First-principles data

FeMo5Ge2 (P-4m2)
functional: HSE06
N(E) within ~0.4 eV of EF: 0.432 states/eV per atom
spin polarization near the Fermi level: 4.18 %
largest atomic spin magnetic moment: 3.158 μB
energy of mixing ΔE_mix (reference states: Fe3Ge and Mo3Ge, both in space group Pm-3n): 119.5 meV/atom

SnZr3STe7 (P3m1)
functional: MS-PBEl
N(E) within ~0.4 eV of EF: 0.293 states/eV per atom

CrRh4CuGa2 (P4/mmm)
functional: r²SCAN+rVV10
N(E) within ~0.4 eV of EF: 0.491 states/eV per atom
largest atomic spin magnetic moment: 2.675 μB

Ba4Co2Ag2CN (I4/mmm)
functional: r²SCAN
N(E) within ~0.4 eV of EF: 0.510 states/eV per atom
ω_max(Γ) of the simulation cell: 770.5 cm⁻¹

RhPt2Al2 (C2/m)
functional: GGA-PBEsol
N(E) within ~0.4 eV of EF: 0.230 states/eV per atom

ordered CrSn1.5Ge0.5 (Amm2)
functional: optB88-vdW
N(E) within ~0.4 eV of EF: 0.646 states/eV per atom
energy of mixing ΔE_mix (reference states: CrSn2 and CrGe2, both in space group I4/mmm): 30.01 meV/atom

Y3Zn2CdIn6 (C2/m), -1% uniaxial strain along [010]
functional: r²SCAN
N(E) within ~0.4 eV of EF: 0.331 states/eV per atom
strain energy Es: 0.760 meV/atom
axial stress under uniaxial loading (tensile positive): -1.155 GPa

La3Y3Bi3Te2Se (Cm), at 1 GPa
functional: LDA
N(E) within ~0.4 eV of EF: 0.494 states/eV per atom

TiTa2V3N6 (P3m1), on the lattice of TiTa2Nb3N6
functional: r²SCAN+D3(BJ)
N(E) within ~0.4 eV of EF: 0.228 states/eV per atom
spin polarization near the Fermi level: -26.73 %
largest atomic spin magnetic moment: 0.575 μB

Ta2TiSi3C6 (P3m1)
functional: HSE12s
N(E) within ~0.4 eV of EF: 0.256 states/eV per atom

CsCl-type PdCu
functional: HSE06
N(E) within ~0.4 eV of EF: 0.418 states/eV per atom

AlCu (P2_1/m)
functional: HSE06
N(E) within ~0.4 eV of EF: 0.216 states/eV per atom

BaSr2Zn (I4/mmm)
functional: BEEF-vdW
N(E) within ~0.4 eV of EF: 1.078 states/eV per atom
energy of mixing ΔE_mix (reference states: Sr3Zn and Ba3Zn, both in space group P4/mmm): -10.11 meV/atom

Ti3MoN2 (Imma)
functional: GGA-PBEsol
N(E) within ~0.4 eV of EF: 0.646 states/eV per atom

Ti2NbZn (Cmmm)
functional: SG4
N(E) within ~0.4 eV of EF: 1.212 states/eV per atom

Pd9InSb2 (P-3m1)
functional: r²SCAN
N(E) within ~0.4 eV of EF: 0.367 states/eV per atom

BaCo2O6 (P-31m)
functional: mBEEF
N(E) within ~0.4 eV of EF: 0.384 states/eV per atom
spin polarization near the Fermi level: -96.33 %
largest atomic spin magnetic moment: 0.879 μB

La4Al3PtGe4 (C2)
functional: BEEF-vdW
N(E) within ~0.4 eV of EF: 0.486 states/eV per atom
energy of mixing ΔE_mix (reference states: LaAlGe and LaPtGe, both in space group I41md): 3.614 meV/atom

LaNdIn2O2 (Imma)
functional: r²SCAN
N(E) within ~0.4 eV of EF: 0.662 states/eV per atom
spin polarization near the Fermi level: 41.02 %
largest atomic spin magnetic moment: 2.971 μB
energy of mixing ΔE_mix (reference states: LaInO and NdInO, both in space group P4/nmm): -77.62 meV/atom

TaNbN2 (Fmmm)
functional: MS0
N(E) within ~0.4 eV of EF: 0.649 states/eV per atom

L12 PtNi3
functional: BEEF-vdW
N(E) within ~0.4 eV of EF: 1.492 states/eV per atom
spin polarization near the Fermi level: -60.90 %
largest atomic spin magnetic moment: 0.728 μB

tantalum diarsenide (P6_222)
functional: LDA
N(E) within ~0.4 eV of EF: 0.513 states/eV per atom

TiAl5 (R-3c)
functional: HISS
N(E) within ~0.4 eV of EF: 0.454 states/eV per atom

LaLuCo2Si2 (Imma)
functional: LDA+U
N(E) within ~0.4 eV of EF: 0.717 states/eV per atom

A15 Mo3Ge (Pm-3n)
functional: mBEEF
N(E) within ~0.4 eV of EF: 0.469 states/eV per atom

ordered MnRu2Al1.5In1.5 (I4/mmm)
functional: GGA-PBEsol
N(E) within ~0.4 eV of EF: 0.644 states/eV per atom
spin polarization near the Fermi level: -25.74 %
G_Hill: 63.71 GPa
VRH-averaged elastic modulus E: 168.3 GPa
second-order elastic constant C11: 262.6 GPa
second-order elastic constant C12: 62.28 GPa

PtTiNb2S8 (P3m1), +2.4% biaxial strain in the (0001) plane
functional: GFN1-xTB (tight binding)
remark: doubtful: it relaxed to a cell whose proportions differ from the given one's by over 8%
N(E) within ~0.4 eV of EF: 1.100 states/eV per atom
strain energy Es: 5.887 meV/atom
half-trace of the in-plane stress tensor (compression negative): 2.204 GPa

WSb2 (I4/mcm)
functional: SCAN
N(E) within ~0.4 eV of EF: 0.607 states/eV per atom

WSTe (F-43m)
functional: HSE06
N(E) within ~0.4 eV of EF: 0.546 states/eV per atom

BaSr2Cu6Al3 (C2/m)
functional: r²SCAN
remark: doubtful: the k-mesh, or the interpolation on it, may be too coarse
N(E) within ~0.4 eV of EF: 0.519 states/eV per atom

V3In (P4/mmm)
functional: HSE06
N(E) within ~0.4 eV of EF: 0.502 states/eV per atom
ω_max(Γ) of the simulation cell: 303.7 cm⁻¹

Sn4Ge7Pb (P3m1)
functional: SOGGA
N(E) within ~0.4 eV of EF: 0.177 states/eV per atom